Computed values

According to B2GP-PLYP-D3(BJ)//ωB97X-D3(BJ), gaseous Mg(NH2) (name: amidomagnesium) (remark: not checked against measurements) has a vertical ionisation energy (VIE) of 7.18 eV, an adiabatic IP of 7.12 eV, an EA_v of 0.89 eV, an adiabatic EA of 0.96 eV and a vertical detachment energy (VDE) of the anion of 0.98 eV. At the r2SCAN level, Al on In's site next to interstitial H in bixbyite In2O3 (Ia-3) (in its lowest form at each charge) (remark: not checked against measurements) shows a lowest principal value of the elastic dipole tensor for q = +1, EF = E_VBM (positive = expansive) of -10.3 eV, a middle of the three eigenvalues of the elastic dipole P, charge state q = +1, Fermi level pinned at the VBM, P > 0 for expansion of -8.7 eV and a largest principal value of the elastic dipole tensor in charge state +1 with the Fermi level at the VBM (positive for lattice expansion) of -6.5 eV. At the transition-state theory on rev-vdW-DF2//r2SCAN+rVV10 level, the reaction [C2H3O2]* + Hf(MeCp)2Me2 → Me* + [C2H3O2]Hf(MeCp)2Me (Hf(MeCp)2Me2 = dimethylbis(methylcyclopentadienyl)hafnium) at a full inhibitor layer of acetic acid (bound by AcOH + OH* → C2H3O2* + H2O; 3.4 per nm²) on amorphous SiO2 surface bearing 4.1 OH groups per nm² (1.45 nm² cell, gas at 10 Pa) (remark: not checked against measurements; an unconfirmed saddle; one patch of a glass that a learned potential made; the separated products may be too high; the slab has a lower form; with estimated vibrations) shows a log10(net TOF / s⁻¹) at 150 °C, without competing reactions of -10.3, a log10(net TOF / s⁻¹) at 250 °C, without competing reactions of -8.8 and a log10(net TOF / s⁻¹) at 350 °C, without competing reactions of -7.7. According to r2SCAN, Zn-Ti co-doped wurtzite Al0.67Sc0.33N with 2.08% Zn and 2.08% Ti on the cation sites (stress-free, one quasi-random Al30Sc16TiZnN48 cell) (remark: the same calculation in r2SCAN+rVV10 missed its lab check) has an optical dielectric constant normal to the c-axis of 5.07 and an ion-clamped dielectric constant parallel to c of 5.35. According to rev-vdW-DF2, CF2O adsorbed on Ru(0001) (remark: this method missed its lab check; some starts fell apart, so it may be short-lived) has a surface binding energy of the adsorbate, Eb (negative if bound) of -0.88 eV and a formation energy with H2O(g), CH4(g), HF(g) and H2(g) as reference species of 1.88 eV. According to B2GP-PLYP-D3(BJ)//ωB97X-D3(BJ), gaseous RhOCl2⁺ (triplet, cation of: dichlorooxorhodium) (remark: a ground state's spin is unsure) has a ΔE_elec(singlet − triplet) of -0.49 eV. At the HSE06 on r2SCAN geometries level, an Ir atom inserted into amorphous HfSiO4 (charge -1, Fermi level at mid-gap, mean over cells' lowest sites) (remark: not checked against measurements; a learned potential made the glass) shows a formation energy with μ_Ir set to the energy of an isolated Ir atom of -2.27 eV. According to ωB97M-V/C-PCM//B3LYP-D4, the Si(NH2)F2-NHSiH3 + H2O reaction in aqueous solution (Si–N cleavage, silicon nitride cluster model) (3 further explicit waters, in pure water, an alternative to the lowest path found, associative path) (remark: this method missed its lab check; the vibrations don't confirm a saddle; ωB97M-V's Si-N barriers are far below those from measured etch rates) has a Δ‡G at 25 °C (greatest increase from the reactants or any preceding local minimum) of 79.2 kJ/mol. According to binary-encounter-Bethe (BEB) theory on Hartree-Fock orbitals with an ωB97M-V threshold, gaseous As(iPr)Cl2 (name: dichloro(isopropyl)arsine) (remark: not checked against measurements) has a peak value of the total electron ionisation cross-section Q_ion of 17.4 Å² and a peak position of the electron-impact ionization cross section of 71 eV. According to PBE0-D3(BJ)//ωB97X-D3(BJ), the CI3⁺ + I + 2e⁻ channel in electron ionization of gaseous CI4 has a thermochemical threshold at 0 K of 8.99 eV. At the optB88-vdW//r2SCAN+rVV10 level, the reaction Ta(NMe2)5 → Ta(NMe2)4* + NMe2* (Ta(NMe2)5 = pentakis(dimethylamido)tantalum) on clean Mo(110) (1.12 nm² cell) (remark: r2SCAN+rVV10 missed its lab check on barriers; the saddle covers only part of the step) shows a transition-state energy relative to the separated reactants of -1.02 eV. Experiment gives CoSi2 (Fm-3m) a work function of 4.62 eV (polycrystal). At the rev-vdW-DF2 level, the (111) surface of cobalt silicide CoSi2 (Fm-3m) (outer planes as cut: Si/Co/Si/Si at depths of 0.0/0.8/1.5/3.1 Å) (remark: not checked against measurements) shows a work function φ of 5.2 eV. At the PBEsol on HSE06 geometries level, the (C_i + C_i) complex in C (Fd-3m) (charge -1, spin 1/2, about C1 symmetry, nucleus: C with 3 C at 1.36 to 1.43 Å, part of the defect, 2.21 Å from the atom with the most spin) shows an A_iso(¹³C) of 123 MHz, a b(¹³C) (where A∥ = a + 2b) of 24.6 MHz and a net spin within the atom's Voronoi cell of 0.215 electrons. At the rev-vdW-DF2//r2SCAN+rVV10 level, SO2 adsorbed on Si(100)-(2×1), with one H on each dimer atom (coverage 0.85 per nm², intact) (remark: not checked against measurements; at best metastable, as a reacted form is lower in r2SCAN+rVV10) shows an adsorption energy, negative when adsorption is favourable of -0.23 eV. At the harmonic transition-state theory on RPBE//rev-vdW-DF2 level, SiClN(CH3)2* → SiN(CH3)2* + Cl* on the Mo/Si-terminated (110) surface of tetragonal MoSi2 shows a base-10 logarithm of the forward reaction rate constant in s⁻¹ at 200 °C of 10.9, a base-10 logarithm of the forward reaction rate constant in s⁻¹ at 300 °C of 11.5, a base-10 logarithm of the forward reaction rate constant in s⁻¹ at 400 °C of 11.9 and a log10 of the backward rate constant in site⁻¹ s⁻¹ at 300 °C and unit coverages of 12.0. At the LDA level, layered hexagonal (held flat) ZnO with Na on 4.17% of the cation sites and Sc on 4.17% of the cation sites (stress-free, one quasi-random Zn44Na2Sc2O48 cell) (remark: not checked against measurements) shows a unit-cell edge length a of 3.396 Å and a c of 4.411 Å. At the r2SCAN with spin–orbit coupling + Boltzmann transport with a constant mean free path level, intermetallic CsHg2 (Imma) (r2SCAN structure, axes a < b < c) (remark: not checked against measurements) shows an orbital MR (B ⊥ I, Bλ = 100 T nm, three-axis average) of 1.9 %, an orbital MR (B ⊥ I, Bλ = 1000 T nm, three-axis average) of 49 %, a longitudinal orbital MR ratio [ρ(B) − ρ(0)]/ρ(0) at Bℓ = 100 T nm, three-axis mean of 1.1 % and a longitudinal orbital MR ratio [ρ(B) − ρ(0)]/ρ(0) at Bℓ = 1000 T nm, three-axis mean of 24 %. According to r2SCAN+rVV10, the reaction Hf* + 4 Cl* + 2 pyridine(g) → Hf vacancy + HfCl4(py)2(g) (py = pyridine) at a top Hf atom (originally bonded to 4 O and 3 Cl) on chlorinated monoclinic HfO2(-111), with 9.2 Cl per nm² (1.31 nm² cell) (remark: not checked against measurements; includes the strain of a crowded layer; may include a rearrangement of the surface) has an overall reaction energy per removed atom of -0.63 eV. At the rev-vdW-DF2 level, the reaction Co(tmeda)Cl* + Al(CH3)2Cl2* → Co(tmeda)(CH3)Cl* + Al(CH3)Cl2* on Al/Co-terminated CoAl(110) (tmeda: tetramethylethylenediamine) (remark: this method puts whole depositions too far uphill; a bond is so stretched that an adsorbate may be little more than its pieces; a pose with a barely broken bond is lower) shows a surface reaction energy ΔE, each adsorbate in its own cell of 0.71 eV. At the ωB97M-V//ωB97X-D3(BJ) level, the gas-phase dissociation HfCp(NMe2)2⁻ → HfCp(NMe2)⁻ + NMe2 (remark: not checked against measurements; more diffuse functions might bind the anion more; the ion is at best metastable) shows a 0 K dissociation energy of 3.59 eV. According to rev-vdW-DF2//r2SCAN+rVV10, the reaction WF6 → WF6* (between the inhibitors) at a full inhibitor layer of aniline (bound by aniline → C6H6N* + ½ H2; 4.5 per nm²), less one molecule per cell, on clean TiN(100) (1.78 nm² cell) (remark: not checked against measurements; the top may be a constrained point on the way into the layer) has a transition-state energy relative to the separated reactants of -0.33 eV. At the HSE06 level, an O vacancy near the interface of amorphous HfO2 on amorphous InGaZnO4 (6.4 Å into the amorphous InGaZnO4 from interface 1, at a site bonded to 1 Ga + 2 In + 1 Zn) (remark: one site in one model; one charge is only metastable; the glass itself may hold the carrier; the defect moves or rebonds away from this site; not converged with the cell's size; a lower structure may be missing; this method missed its lab check) shows a (+2/0) charge transition level above the VBM of amorphous InGaZnO4 of 3.26 eV, a (+2/0) charge transition level below the CBM of amorphous InGaZnO4 of -0.63 eV, a (+2/0) charge transition level above the VBM of amorphous HfO2 of 3.02 eV and a (+2/0) charge transition level below the CBM of amorphous HfO2 of 2.53 eV. According to LDA on r2SCAN+rVV10 geometries, a shorted capacitor of polar (Pca21) Hf0.5Zr0.5O2 (001) between Mo(110) electrodes (8 cation planes thick, ordered alloy, bcc Mo strained to fit the film, abrupt single-domain model, polarization counted from cubic fluorite, with 1 O added for each outermost cation at its top interface) (remark: not checked against measurements; such voltages were far off in lab checks, mostly with the wrong sign) has a (φn^top − φn^bottom)/e at zero displacement field of 0.25 V. According to ωB97M-V/SMD//B3LYP-D4, the second intermediate in the aqueous cleavage of the Si-O bond of SiF3-OPO(OH)2 (a cluster model of phosphosilicate glass) by HF with H3O⁺ (3 further explicit waters, etchant at 1 mol/L, its parts already together, associative path; at this point: adduct) has a Wiberg bond order (WBO) of the silicon–oxygen bond to the leaving group of 0.47, a q_IAO(central Si) of 2.00 e and an IAO atomic charge on the departing O atom of -0.96 e.